At the transition-state theory on ωB97M-V//r2SCAN+rVV10 level, the reaction Mo(cht)(CO)3 → Mo(cht)(CO)2* + CO (Mo(cht)(CO)3 = tricarbonyl(cycloheptatriene)molybdenum) at a full inhibitor layer of (dimethylamino)trimethylsilane (bound by SiMe3(NMe2) + H* → SiC3H9* + C2H7N; 2.8 per nm²) on a-SiO$_2$ (4.1 OH/nm²) (lateral cell area 1.45 nm², under 10 Pa of gas) (remark: not checked against measurements; a spectator ligand has slipped on or left its metal; from a constrained structure, not a true saddle; one patch of a glass that a learned potential made; the slab has a lower form; with estimated vibrations) shows a log10 of the site-normalised net rate (s⁻¹) at 150 °C, parallel reactions not considered of -26.9, a log10 of the site-normalised net rate (s⁻¹) at 250 °C, parallel reactions not considered of -22.0 and a log10 of the site-normalised net rate (s⁻¹) at 350 °C, parallel reactions not considered of -18.6. At the transition-state theory on r2SCAN+rVV10 level, the reaction O-H* + Hf(MeCp)2Me(OMe) → O-Hf(MeCp)2Me* + MeOH (Hf(MeCp)2Me(OMe) = methoxo(methyl)bis(methylcyclopentadienyl)hafnium) at a full inhibitor layer of butylphosphonic acid (bound by BuPO3H2 + OH* → PC4H10O3* + H2O; 3.3 per nm²), less one molecule per cell, on a-HfO$_2$ (6.7 OH/nm²) (lateral cell area 1.19 nm², under 10 Pa of gas) (remark: not checked against measurements; a product has no bond to the surface, and might desorb; from a constrained structure, not a true saddle; one patch of a glass that a learned potential made; with estimated vibrations) shows a log10 of the site-normalised net rate (s⁻¹) at 150 °C, parallel reactions not considered of -3.3, a log10 of the site-normalised net rate (s⁻¹) at 250 °C, parallel reactions not considered of -3.4 and a log10 of the site-normalised net rate (s⁻¹) at 350 °C, parallel reactions not considered of -3.5.